{"formula": "lone Bi atom on a substrate-free pristine 1T-ZrS₂ single layer", "case": "where it lands", "xc": "r2SCAN+rVV10", "remark": "the spin state depends on the k-mesh", "site-projected moment of Bi (Hirshfeld scheme) [μ_B]": 0.00, "total magnetisation [μ_B]": 1}
{"formula": "one Bi atom on suspended graphene containing a single C vacancy", "case": "at the transition state for passing through", "xc": "r2SCAN+rVV10", "remark": "the spin state depends on the k-mesh", "site-projected moment of Bi (Hirshfeld scheme) [μ_B]": 0.36, "total magnetisation [μ_B]": 1}
{"formula": "one Bi atom on free-standing monolayer 1H-MoS2 with Re in place of one Mo", "case": "where it lands", "xc": "r2SCAN+rVV10", "remark": "the spin state depends on the k-mesh", "site-projected moment of Bi (Hirshfeld scheme) [μ_B]": 2.54, "total magnetisation [μ_B]": 2}
{"formula": "lone Bi atom on a substrate-free pristine 1T-HfSe₂ single layer", "case": "at the transition state for passing through", "xc": "r2SCAN+rVV10", "remark": "the spin state depends on the k-mesh", "site-projected moment of Bi (Hirshfeld scheme) [μ_B]": 0.05, "total magnetisation [μ_B]": 1}